Calculated properties

Mn2FeGaN (space group P4/mmm, #123) was studied in PET-OMat-S (machine-learned potential) (remark: doubtful: it relaxed to a cell whose proportions differ from the given one's by over 8%; without LO-TO splitting), where its highest zone-center phonon frequency equals 573 cm-1.

Nb2TaAu2 (space group I4/mmm, #139) was studied in hybrid DFT (HSE06) (remark: without LO-TO splitting), where its highest zone-center phonon frequency equals 211 cm-1.

Within PET-OMAD-S (machine-learned potential), ScCu (space group Pm-3m) (on the lattice of ScAg) (remark: without LO-TO splitting) is found to have a highest zone-center phonon frequency of 138 cm-1.

Within PET-OMat-S (machine-learned potential), FeAu9Zn2 (space group P4/mmm, #123) (remark: without LO-TO splitting) is found to have a highest zone-center phonon frequency of 146 cm-1.

Within PET-OMat-S (machine-learned potential), AgAu3In (space group P-1, #2) (remark: without LO-TO splitting) is found to have a highest zone-center phonon frequency of 152 cm-1.

Within hybrid DFT (HSE06), SrAu2P2 (space group I4/mmm, #139) (remark: without LO-TO splitting) is found to have a highest zone-center phonon frequency of 400 cm-1.

Within PET-OMat-S (machine-learned potential), GaAl2BN4 (space group P2/m, #10) (remark: without LO-TO splitting) is found to have a highest zone-center phonon frequency of 767 cm-1.

Within PET-MAD-S 1.6 (machine-learned potential), BeZn4S3Se2 (space group I-4m2, #119) (remark: without LO-TO splitting) is found to have a highest zone-center phonon frequency of 534 cm-1.

Within DFT (PBEsol), an atomically thin sheet of B2NSb (both in-plane lattice constants changed by +0.75%) (remark: without LO-TO splitting) is found to have a highest zone-center phonon frequency of 1106 cm-1.

CdZnTe2 (space group R3m, #160) was studied in PET-OMat-S (machine-learned potential) (remark: without LO-TO splitting), where its highest zone-center phonon frequency equals 164 cm-1.

CdSbI (space group P21/m, #11) was studied in r2SCAN+D3(BJ) (remark: doubtful; without LO-TO splitting), where its highest zone-center phonon frequency equals 193 cm-1.

Within MACE-MPA-0 (machine-learned potential), cadmium pyroniobate (Cd2Nb2O7) (space group C2/m, #12) (remark: without LO-TO splitting) is found to have a highest zone-center phonon frequency of 737 cm-1.

Within MACE-MPA-0 (machine-learned potential), NiAl5 (space group P-3m1) (remark: without LO-TO splitting) is found to have a highest zone-center phonon frequency of 302 cm-1.

Within DFT-LDA, Sn3As4 (space group P-43m, #215) (under 1 GPa) (remark: without LO-TO splitting) is found to have a highest zone-center phonon frequency of 231 cm-1.

Within rVV10, VW2Se6 (space group P-31m, #162) (remark: without LO-TO splitting) is found to have a highest zone-center phonon frequency of 302 cm-1.

Within DFT (r2SCAN), Hg2TlAlCl4 (space group Cm, #8) (remark: without LO-TO splitting) is found to have a highest zone-center phonon frequency of 499 cm-1.